Calculated properties

wurtzite AlN (P63mc), Cr on Al's site, net spin 1 μB at charge +2 and 2 μB at charge +1 by HISS (remark: such barriers missed their lab check, and real ones can be far lower) -> classical hole capture barrier at charge +1 from the configuration coordinate diagram 0.13 eV, Marcus barrier for hole capture in charge state +1 0.13 eV
θ-phase TaN(0001) with one monolayer of NH occupying the lattice sites of the next N layer, reaction N-H* + InMe3 → N-InMe2* + CH4 (first ligand exchange), 0.89 nm² cell by RPBE//r2SCAN+rVV10 (remark: not checked against measurements; its electronic state is in doubt) -> precursor-state adsorption energy before reaction (negative = bound) 0.53 eV, net reaction energy including product desorption, from separated reactants to separated products -0.22 eV